tetragonal TaSc4N5 in I4/m by r2SCAN meta-GGA → ΔHf -2.04 eV per atom
MoOs3 in P63/mmc by r2SCAN meta-GGA → ΔHf -0.05 eV per atom
orthorhombic RhCa2O3 in Immm by r2SCAN meta-GGA → ΔHf -2.36 eV per atom
orthorhombic Fe2NbB4 in Immm by r2SCAN meta-GGA → ΔHf -0.45 eV per atom
cubic Mo7Nb9 in Pm-3m by r2SCAN meta-GGA → ΔHf -0.11 eV per atom
rhombohedral In7Te10 in R32 by HSE06 hybrid DFT → ΔHf -0.45 eV per atom
Sr3Pd3Sn in Cmcm by r2SCAN+rVV10 → ΔHf -0.68 eV per atom
monoclinic CuGdS2 in P21/c by r2SCAN meta-GGA → ΔHf -1.59 eV per atom
monoclinic HgAg2GeSe2S2 in C2 by r2SCAN+rVV10 → ΔHf -0.25 eV per atom
trigonal Sr2BaO3 in P-3m1 by HSE06 hybrid DFT → ΔHf -2.67 eV per atom
orthorhombic Ga2Y5O2 in Imma by r2SCAN meta-GGA → ΔHf -1.69 eV per atom
orthorhombic SrScO4B in Pnma by r2SCAN meta-GGA → ΔHf -3.31 eV per atom
tetragonal Bi2CeO4Se in P4/mmm by r2SCAN+rVV10 → ΔHf -2.09 eV per atom
trigonal Sn3Co2La9 in P-3m1 by r2SCAN meta-GGA → ΔHf -0.49 eV per atom
orthorhombic GaSc2P in Cmcm by r2SCAN meta-GGA → ΔHf -1.18 eV per atom
monoclinic AlCaLiN2 in P21/c by r2SCAN meta-GGA → ΔHf -1.23 eV per atom
rhombohedral CdRh4Mg3 in R-3m by r2SCAN meta-GGA → ΔHf -0.38 eV per atom
La(CN2)Cl in P21/m by r2SCAN+rVV10 → ΔHf -1.53 eV per atom
tetragonal MnCu4Te4 in I-42m by r2SCAN meta-GGA → ΔHf -0.18 eV per atom
1T-ZrSe2 in P-3m1 by rev-vdW-DF2 → ΔHf -1.37 eV per atom
Mn3GaN in Pm-3m by r2SCAN meta-GGA → ΔHf -0.41 eV per atom
monoclinic Nb5Ta6 in C2/m by r2SCAN+rVV10 → ΔHf 0.00 eV per atom
alpha-Ta3P by r2SCAN meta-GGA → ΔHf -0.67 eV per atom
orthorhombic HgHo2 in Pnma by rev-vdW-DF2 → ΔHf -0.41 eV per atom